We ran RPBE//rev-vdW-DF2 on the reaction Ru(C2H5)Cp(CO)2* → Ru(C2H5)(CO)2* + (Cp)* on Ru(0001) precovered with 7.5 CO per nm² (surface cell area 1.59 nm²) (remark: DFT didn't follow the whole path) and found that its energy of the transition state relative to the gas-phase reactant is 3.94 eV.
We ran rev-vdW-DF2 on the reaction MoO2I2* → MoOI2* + O* on Mo(321) precovered with 5.4 I per nm² (1.11 nm² cell) (remark: this method missed its lab check on clean surfaces' barriers; the barrier may be far too high, as the path may not begin at the reactant's lowest pose) and found that its energy of the transition state relative to the gas-phase reactant is -3.31 eV and its energy of the transition state less that on the clean surface, both relative to the gas is 3.56 eV.
When the reaction Rh(CH2CHCHCH2)(Cp)* → Rh(CH2CHCHCH)(Cp)* + H* on Rh(100) is calculated with r2SCAN+rVV10//rev-vdW-DF2 (remark: the same calculation in rev-vdW-DF2 missed its lab check; it probably has a faster way to split), the energy of the transition state relative to the gas-phase reactant is -3.93 eV.
When the reaction Ir(cod)(Cp)* → Ir(cod)* + (Cp)* on Ir(211) (cod: 1,5-cyclooctadiene) is calculated with r2SCAN+rVV10//rev-vdW-DF2 (remark: the same calculation in rev-vdW-DF2 missed its lab check; the path may rise further; only an estimate, as no saddle converged), the energy of the transition state relative to the gas-phase reactant is -3.15 eV.